According to PBEsol, Ba2MgP2 (space group Cmc21) has a bulk modulus of 41 GPa. According to PET-OMAD-S (machine-learned potential), magnesium mercury oxide (Mg₃HgO₄) (space group P3m1, #156) has a bulk modulus of 107 GPa. According to LDA, Pb₃Sb₂S₄Te₂ (space group R3̄m, #166) has a bulk modulus of 49 GPa. At the MACE-MPA-0 (machine-learned potential) level, titanium vanadium carbide (Ti₃VC₂) (space group R3̄m, #166) shows a bulk modulus of 143 GPa. According to GFN1-xTB (tight binding), vanadium carbide (V₄C₃) (space group Cmmm, #65) has a bulk modulus of 171 GPa. At the MACE-MPA-0 (machine-learned potential) level, LaTi2Al4 (space group I4/mmm) shows a bulk modulus of 81 GPa. At the PBEsol level, Ge₇C (space group Amm2, #38) shows a bulk modulus of 78 GPa. At the PET-OMAD-S (machine-learned potential) level, Zr₂InMg intermetallic (space group P4/mmm, #123) shows a bulk modulus of 72 GPa.